Formula & Symmetry & System & Functional & Calculated band gap [eV] & experiment \\
\hline
ordered NaAsSe$_{1.5}$S$_{0.5}$ & No. 1 & - & HSE & 1.8 & - \\
YH & P4/mmm & - & GGA-PBE & 0.0 & - \\
CrGeSbO$_6$ & No. 102 & - & r²SCAN+U & 2.5 & - \\
LiCaAlN$_2$ & No. 14 & - & HSE & 4.0 & - \\
BeSiP$_2$ & No. 33 & - & HSE & 1.9 & - \\
RbScTiO$_4$ & No. 82 & - & HSE & 5.8 & - \\
PaNi$_2$B$_2$ & No. 139 & - & r²SCAN & 0.0 & - \\
NaMg$_2$InTe$_4$ & No. 7 & - & r²SCAN+rVV10 & 2.0 & - \\
YAlO$_3$ & No. 62 & start: r²SCAN & GW (G0W0@r²SCAN) & 8.3 & - \\
BaZnGe$_2$Se$_6$ & No. 1 & - & r²SCAN+rVV10 & 2.0 & - \\
CaBe$_2$N$_2$ & No. 140 & - & HSE & 3.7 & - \\
TlAl$_3$Te$_5$ & No. 36 & - & HSE & 1.4 & - \\
LuBi(BO$_3$)$_2$ & No. 11 & - & HSE & 4.9 & - \\
HgAuF$_4$ & No. 2 & - & HSE & 2.5 & - \\
Cu$_2$CdO$_2$ & No. 122 & - & HSE & 1.4 & - \\
Ni$_3$B & No. 62 & - & r²SCAN & 0.0 & band gap 0 eV (a metal, no gap) \\